Computed values

Within PBEsol, a slab cut parallel to the (100) plane of IrO2 (thickness ~11 Å, Se replacing the outermost O atoms) is found to have a mean density of states in a window of roughly ±0.2 eV centred on E_F of 0.689 states/eV per atom.

Within PBEsol, an atomically thin sheet of TiCdCl6 is found to have an ionization energy of 7.8 eV.

Within RPBE, a (100)-oriented CoW2B2 surface in Immm, No. 71 (film 9.5 angstroms in thickness) is found to have a mean density of states in a window of roughly ±0.2 eV centred on E_F of 0.465 states/eV per atom.

Within PBE, a (11-20)-oriented ZnCdSeTe surface in P3m1, No. 156 (film 4.3 angstroms in thickness) (remark: doubtful: it includes the strain energy of another functional's geometry) is found to have a specific surface energy of 0.2 J m⁻².

Within PBEsol, YSc2Al3N6 in C2 is found to have a length of lattice vector a of 5.402 Å, a lattice parameter b of 9.185 Å and a c-axis lattice parameter of 5.387 Å.

Within PBE+D3(BJ), an atomically thin sheet of SnVS3Se in P21/m, No. 11 (N = 2 layers) is found to have an E_vac − E_F of 5.6 eV.

Within PBEsol, Li substituting for Co in a sheet of CoCl2 (8.33% Li) is found to have a net spin magnetic moment per cell of 34 μB and a maximum site-projected spin moment of 2.489 μB.

Y3Na3Se5S in Cm, No. 8 was studied in PBEsol, where its speed of sound (longitudinal, polycrystalline) equals 4.261 km/s, its polycrystalline transverse sound velocity equals 2.509 km/s and its Debye temperature (elastic) equals 285.3 K.

The Zn(Ga) defect (site 2 of 4) in Ga4Se3S in P3m1, No. 156 (biaxial ε_∥ = +2% on (0001), 25% Zn) was studied in r2SCAN+rVV10, where its calculated width of the largest electronic gap close to E_F equals 0.782 eV and its calculated gap between the highest occupied and lowest unoccupied levels equals 0.000 eV.

Within r2SCAN+SOC, MoWNb in P3m1, No. 156 is found to have a mean density of states in a window of roughly ±0.4 eV centred on E_F of 0.483 states/eV per atom.

AlIn2P2Sb in Imm2, No. 44 was studied in PET-OMat-S (machine-learned potential), where its average volume per atom equals 27 Å³ per atom.

An atomically thin sheet of 2H-MoTe2 (N = 2 layers) was studied in optB88-vdW, where its ionization energy equals 5.0 eV. Measurements on MoTe2 (P63/mmc) find an ionisation energy of 4.9 eV ((0001) face, photoemission).